We ran PET-OMAD-S (machine-learned potential) on HfNi5 (Cmmm) (-1.5% biaxial strain in the (100) plane) and found that its E_strained − E_unstrained is 4.370 meV atom⁻¹ and its average in-plane normal stress (+ tensile, − compressive) is -4.131 GPa. When ordered Mg0.25Zn0.75S0.5Se0.5 (R3m) (-1% uniaxial strain along [0001]) is calculated with PBEsol, the E_strained − E_unstrained is 0.680 meV atom⁻¹ and the uniaxial tensile stress (negative in compression) is -1.006 GPa. We ran optB88-vdW on chalcopyrite CuGaSe2 (+2.25% biaxial strain in the (110) plane) and found that its E_strained − E_unstrained is 7.840 meV atom⁻¹ and its average in-plane normal stress (+ tensile, − compressive) is 2.449 GPa. When t-Se (+3.38% shear strain between [0001] and [1-100]) is calculated with PET-MAD-S 1.6+D3(BJ) (machine-learned potential), the E_strained − E_unstrained is 1.576 meV atom⁻¹ and the σ_shear is 0.540 GPa. When AgAuCa2Te6Y2 (Amm2) (+1% biaxial strain in the (001) plane) is calculated with PBEsol, the E_strained − E_unstrained is 1.282 meV atom⁻¹ and the average in-plane normal stress (+ tensile, − compressive) is 0.721 GPa. When BaO3Ti (Amm2) (+2.25% shear strain between [001] and [010]) is calculated with rigid-ion Morse (force field) (remark: doubtful), the E_strained − E_unstrained is 0.981 meV atom⁻¹ and the σ_shear is 1.093 GPa. When ThTlInF6 (P-6) (+3% biaxial strain in the (0001) plane, other dimensions held) is calculated with PBEsol, the E_strained − E_unstrained is 9.759 meV atom⁻¹ and the average in-plane normal stress (+ tensile, − compressive) is 2.821 GPa. We ran r2SCAN+D4 on BrCsF6 (R-3m) (+2.25% biaxial strain in the (11-20) plane, other dimensions held) and found that its E_strained − E_unstrained is 1.687 meV atom⁻¹ and its average in-plane normal stress (+ tensile, − compressive) is 0.604 GPa. We ran rVV10 on S3Sb2 (P21/c) (-1.6% biaxial strain in the (010) plane) and found that its E_strained − E_unstrained is 2.912 meV atom⁻¹ and its average in-plane normal stress (+ tensile, − compressive) is -1.117 GPa. When AlB2N3 (P3m1) (+0.5% uniaxial strain along [11-20]) is calculated with PBEsol, the E_strained − E_unstrained is 0.270 meV atom⁻¹ and the uniaxial tensile stress (negative in compression) is 2.437 GPa. When Cd2S5SeZn4 (P1) (+3% uniaxial strain along [001], other dimensions held) is calculated with Stillinger-Weber (force field), the E_strained − E_unstrained is 7.413 meV atom⁻¹ and the uniaxial tensile stress (negative in compression) is 3.643 GPa. When ZrTi2Ni3Si3 (P3m1) (+1.5% biaxial strain in the (0001) plane) is calculated with PBEsol, the E_strained − E_unstrained is 6.536 meV atom⁻¹ and the average in-plane normal stress (+ tensile, − compressive) is 4.672 GPa. When GeBi2SeTe3 (R3m) (+1.2% biaxial strain in the (11-20) plane) is calculated with GFN1-xTB (tight binding), the E_strained − E_unstrained is 2.123 meV atom⁻¹ and the average in-plane normal stress (+ tensile, − compressive) is 1.024 GPa. When KLiO (Cmce) (+0.75% shear strain between [100] and [010]) is calculated with r2SCAN, the E_strained − E_unstrained is 0.009 meV atom⁻¹ and the σ_shear is 0.040 GPa. When GaKS4Sn (I-4) (+1.5% biaxial strain in the (001) plane, other dimensions held) is calculated with r2SCAN, the E_strained − E_unstrained is 2.300 meV atom⁻¹ and the average in-plane normal stress (+ tensile, − compressive) is 0.838 GPa. We ran PET-MAD-S 1.6 (machine-learned potential) on CNNb2Ta2 (P3m1) (+1% biaxial strain in the (0001) plane) and found that its E_strained − E_unstrained is 2.956 meV atom⁻¹ and its average in-plane normal stress (+ tensile, − compressive) is 3.497 GPa. We ran SCAN on chalcopyrite-type GeP2Zn (-1.5% biaxial strain in the (001) plane, other dimensions held) and found that its E_strained − E_unstrained is 5.913 meV atom⁻¹ and its average in-plane normal stress (+ tensile, − compressive) is -3.147 GPa. We ran MACE-MPA-0 (machine-learned potential) on AsCaCdH (P63mc) (+0.5% uniaxial strain along [11-20]) and found that its E_strained − E_unstrained is 0.106 meV atom⁻¹ and its uniaxial tensile stress (negative in compression) is 0.336 GPa. We ran rev-vdW-DF2 on Rb4Li2BiSb (Amm2) (+3% uniaxial strain along [001], other dimensions held) and found that its E_strained − E_unstrained is 2.471 meV atom⁻¹ and its uniaxial tensile stress (negative in compression) is 0.621 GPa. When Ba2IrZnO6 (Fm-3m) (+2% biaxial strain in the (001) plane) is calculated with PET-OMat-S (machine-learned potential) (remark: not the ground state), the E_strained − E_unstrained is 4.803 meV atom⁻¹ and the average in-plane normal stress (+ tensile, − compressive) is 2.616 GPa. We ran r2SCAN+D3(BJ)+SOC on weberite-type La3O7Ta (+1% uniaxial strain along [100]) and found that its E_strained − E_unstrained is 0.836 meV atom⁻¹ and its uniaxial tensile stress (negative in compression) is 1.824 GPa. We ran PBEsol on Al2AsSb (R3m) (+3% uniaxial strain along [0001], other dimensions held) and found that its E_strained − E_unstrained is 8.441 meV atom⁻¹ and its uniaxial tensile stress (negative in compression) is 3.436 GPa. When Be2CdS5Zn2 (R3m) (+1% biaxial strain in the (11-20) plane) is calculated with PBEsol, the E_strained − E_unstrained is 1.738 meV atom⁻¹ and the average in-plane normal stress (+ tensile, − compressive) is 1.527 GPa. When Mg2BeS3 (Cc) (+4.5% shear strain between [010] and [001]) is calculated with PBEsol, the E_strained − E_unstrained is 4.132 meV atom⁻¹ and the σ_shear is 1.521 GPa.